Computed values

[DFT-LDA] Ti4InSnC2(11-20) surface (P-6m2, No. 187), 7.8 Å film: workfunction = 3.7 eV
[r²SCAN+D3(BJ)] TaNb2Mo2Si10 (Fmmm), (010) surface, 8.0 Å film: workfunction = 4.3 eV
[vdW-DF2] Sc5IrNi4(110) surface (P4/mmm, No. 123), 8.8 Å film: workfunction = 3.9 eV
[GGA-PBEsol] HfN, (11-20) slab, about 8 Å thick, with Zr for the outermost Hf: workfunction = 3.3 eV
[GGA-PBEsol] Ti3VAl2N2 (P3m1), (11-20) surface, 4.4 Å film: workfunction = 3.7 eV
[GGA-PBEsol] Sc3Sb2Te, (010) film, about 12 Å thick ({110} on the underlying cubic axes), with Bi for the outermost Sb: workfunction = 4.0 eV
[GGA-PBEsol] Zr5MnSb2(100) surface (I4/mcm, No. 140), 11.0 Å film: workfunction = 4.0 eV
[r²SCAN] Ba2TaAs3, (100) slab, about 13 Å thick (on the ordered crystal's own axes): workfunction = 2.1 eV
[GGA-PBEsol] PdCu2Al (F-43m), (110) surface, 6.3 Å film: workfunction = 4.8 eV
[r²SCAN+D3(BJ)-ATM] Sr2YCu3O6 (P4/mmm), (101) surface, 10.7 Å film: workfunction = 3.5 eV
[HSE] TiTaMo2 (Cmcm), (010) surface, 8.9 Å film: workfunction = 4.7 eV
[GGA-PBEsol] Au2AgSn4(10-11) surface (R-3m, No. 166), 3.9 Å film: workfunction = 4.4 eV
[MS-B86bl] Pd4Al (P213), (001) surface, 6.6 Å film: workfunction = 4.5 eV
[DFT-LDA] V2Ga, (110) slab, about 11 Å thick, with Al for the outermost Ga (remark: doubtful): workfunction = 4.9 eV
[HSE] La3Bi7, (010) film, about 13 Å thick: workfunction = 3.4 eV
[HSE12] Ir2B3(10-10) surface (P6_3/mmc, No. 194), 10.7 Å film: workfunction = 5.3 eV